DFT results

Crystal	Symmetry	Case	Theory	Strong optical absorption onset E_onset at 10 μm⁻¹ [eV]	Reflectance (589 nm) [%]	Index of refraction at 589 nm	k (589 nm)	Index of refraction at 193 nm	k (193 nm)
Cu₂CdGeS₄	Pmn2₁	at 12 GPa	r²SCAN-L	2.565	26.79	3.132	0.197	2.346	1.798